Simulation summary

formula, symmetry, case, functional, remark, result
Ca2RhZn3, R-3m, -, PBEsol+DMFT, -, maximum PM-phase persistent d-shell moment 0.051 μB; largest instantaneous d-shell magnetic moment 0.984 μB; quasiparticle mass renormalization 1.027
Mg2Co3Ga, R-3m, "biaxial ε_∥ = -1%, (0001) plane", PBEsol+DMFT, -, maximum PM-phase persistent d-shell moment 0.692 μB; largest instantaneous d-shell magnetic moment 1.497 μB; quasiparticle mass renormalization 2.391
VO, P4/nmm, shear strain of +0.75% between the [100] and [001] directions, PBEsol+DMFT, -, maximum PM-phase persistent d-shell moment 0.514 μB; largest instantaneous d-shell magnetic moment 1.793 μB; quasiparticle mass renormalization 1.772
V4C2SSe, P-6m2, using the Ti4C2SSe cell parameters, PBEsol+DMFT, -, maximum PM-phase persistent d-shell moment 0.317 μB; largest instantaneous d-shell magnetic moment 1.844 μB; quasiparticle mass renormalization 1.370
Y3Rh2Ag, P4/mmm, "biaxial ε_∥ = -1.5%, (001) plane", PBEsol+DMFT, -, maximum PM-phase persistent d-shell moment 0.057 μB; largest instantaneous d-shell magnetic moment 1.195 μB; quasiparticle mass renormalization 1.055
2H-MoTe2, -, -, PBEsol+DMFT, -, maximum PM-phase persistent d-shell moment 0.000 μB; largest instantaneous d-shell magnetic moment 1.786 μB
Sc2Mn2Ni3Rh, Fmmm, -, PBEsol+DMFT, -, maximum PM-phase persistent d-shell moment 3.635 μB; largest instantaneous d-shell magnetic moment 3.768 μB
IrRh2Si2, C2/m, -, PBEsol+DMFT, -, maximum PM-phase persistent d-shell moment 0.044 μB; largest instantaneous d-shell magnetic moment 1.165 μB; quasiparticle mass renormalization 1.046
Ti4Si3GeS4, I-42m, -, PBEsol+DMFT, -, maximum PM-phase persistent d-shell moment 0.069 μB; largest instantaneous d-shell magnetic moment 1.558 μB; quasiparticle mass renormalization 1.130
CaInFeF6, P312, -, PBEsol+DMFT, -, maximum PM-phase persistent d-shell moment 4.840 μB; largest instantaneous d-shell magnetic moment 4.856 μB
Co8N, Fm-3m, -, PBEsol+DMFT, -, maximum PM-phase persistent d-shell moment 1.297 μB; largest instantaneous d-shell magnetic moment 1.783 μB; quasiparticle mass renormalization 2.572
FeSb2, I4/mcm, using the FeBi2 cell parameters, PBEsol+DMFT, -, maximum PM-phase persistent d-shell moment 2.217 μB; largest instantaneous d-shell magnetic moment 2.539 μB
ScRhZn3Cd, R3m, -, PBEsol+DMFT, -, maximum PM-phase persistent d-shell moment 0.000 μB; largest instantaneous d-shell magnetic moment 1.108 μB
Heusler MnCo2Si, Fm-3m, +1% biaxial strain in the (001) plane, PBEsol+DMFT, -, maximum PM-phase persistent d-shell moment 3.307 μB; largest instantaneous d-shell magnetic moment 3.506 μB
corundum-type V2O3, -, -3.6% biaxial (10-10) strain at constant perpendicular cell length, PBEsol+DMFT, -, maximum PM-phase persistent d-shell moment 1.373 μB; largest instantaneous d-shell magnetic moment 1.975 μB; quasiparticle mass renormalization 3.832
MoZn2Ga, P4/mmm, -, PBEsol+DMFT, -, maximum PM-phase persistent d-shell moment 0.377 μB; largest instantaneous d-shell magnetic moment 1.747 μB; quasiparticle mass renormalization 1.305
AlB2-type MnB2, -, -, PBEsol+DMFT, -, maximum PM-phase persistent d-shell moment 1.819 μB; largest instantaneous d-shell magnetic moment 2.501 μB
WRu3Al2, P4/mmm, +2% biaxial (100) strain at constant perpendicular cell length, PBEsol+DMFT, -, maximum PM-phase persistent d-shell moment 0.066 μB; largest instantaneous d-shell magnetic moment 1.492 μB; quasiparticle mass renormalization 1.095
Ba2RuAlO6, Fm-3m, -, PBEsol+DMFT, not the ground state, maximum PM-phase persistent d-shell moment 2.298 μB; largest instantaneous d-shell magnetic moment 2.624 μB
VZrCN, I41md, -, PBEsol+DMFT, -, maximum PM-phase persistent d-shell moment 0.530 μB; largest instantaneous d-shell magnetic moment 1.846 μB; quasiparticle mass renormalization 1.520
MnInNO, Pmc21, using the MgInNO cell parameters, PBEsol+DMFT, -, maximum PM-phase persistent d-shell moment 4.736 μB; largest instantaneous d-shell magnetic moment 4.764 μB
Cu3NbSe3Te, R3m, -, PBEsol+DMFT, -, maximum PM-phase persistent d-shell moment 0.072 μB; largest instantaneous d-shell magnetic moment 1.708 μB
TiO2-II, -, -1.5% biaxial (001) strain at constant perpendicular cell length, PBEsol+DMFT, -, maximum PM-phase persistent d-shell moment 0.035 μB; largest instantaneous d-shell magnetic moment 1.157 μB
TaPd2Al, P4/mmm, "biaxial ε_∥ = -1%, (001) plane", PBEsol+DMFT, -, maximum PM-phase persistent d-shell moment 0.017 μB; largest instantaneous d-shell magnetic moment 0.745 μB; quasiparticle mass renormalization 1.011